Within r2SCAN, Ti on B's site in cubic BAs [F-43m] (neutral, 1 unpaired electron, Ti relaxed off the site, like an interstitial beside a vacancy) (remark: rough, as its electronic state depends on the k-points) is found to have a distance from Ti to As (the 3rd nearest As among the neighbors of Ti and of its starting site) of 2.44 Å, a stretching force constant between Ti and As (the 3rd nearest As among the neighbors of Ti and of its starting site) of 9.0 eV/Å², a distance from Ti to As (the 4th nearest As among the neighbors of Ti and of its starting site) of 2.57 Å, a stretching force constant between Ti and As (the 4th nearest As among the neighbors of Ti and of its starting site) of 5.4 eV/Å², a distance from Ti to As (the 5th to 6th nearest As among the neighbors of Ti and of its starting site) of 2.61 Å and a stretching force constant between Ti and As (the 5th to 6th nearest As among the neighbors of Ti and of its starting site) of 5.7 eV/Å².